Calculated properties

Sr5Ca2 [C2/m], substitutional Hf on the Ca site, 1 in every 8 substituted by PBEsol -> substitution energy E_sub 2.7 eV